r2SCAN run on indium zinc oxide (amorphous, 1 In per 2 Zn), In atom (bonded to 5 O; 3.07 Å from the defect) at interstitial H (charge -1; as a hydroxyl; nearest metals Zn at 2.4 Å, In at 2.4 Å, In at 2.8 Å, Zn at 3.0 Å and In at 3.0 Å) (remark: not checked against measurements; a learned potential made the glass; it may ionize in a larger cell; metals trap two of the electrons, and in HSE06 such forms are almost never as stable as charge +1; without the cell's charged background, about 0.2 eV higher per unit of positive charge; with the core hole its sign may differ) finished: initial-state contribution to the In 1s binding energy shift from the average over In atoms in the defect-free film = 0.12 eV, initial-state In 1s core-level shift (CLS) from the same atom's binding energy in the pristine structure = -0.03 eV
r2SCAN ΔSCF on r2SCAN+rVV10 geometries run on Mo(110), with half a layer of O in threefold hollows (2×1), S atom (bonded to H and C, and to Mo of the surface) of intact adsorbed PhSH, coverage 0.89 per nm² (remark: its lab check passed, but had no case like this) finished: S 2p3/2 core-level binding energy relative to E_F (calibrated against one experimental peak) = 163.92 eV
PBEsol run on polar o-phase ZrO2 with Ce replacing 12.5% of the cations plane by plane, in adjacent cation planes normal to its a axis, unstressed, Zr28Ce4O64 simulation cell, uniform polarization switching through a tetragonal intermediate structure (remark: the same calculation in r2SCAN+rVV10 missed its lab check; real films switch at far lower fields) finished: forward intrinsic coercive field (maximum-slope estimate from the switching path) = 6.9 MV/cm, intrinsic switching field from the maximum slope of the energy path, backward = 7.0 MV/cm
B3LYP-D4/C-PCM with no outer waters run on [TaO(NH3)(OH)3(H2O)] dissolved in water, geometry: distorted octahedral, multiplicity: 1 finished: harmonic wavenumber of the highest-frequency mode = 3836 cm^-1